| Formula | Symmetry | Functional | Remark | Formation energy from the elements [eV/atom] |
|---|---|---|---|---|
| CrMoPt6 | P-6m2 | HSE06 | doubtful | -0.30 |
| Ti6CSb | R-3 | PBEsol | - | -0.45 |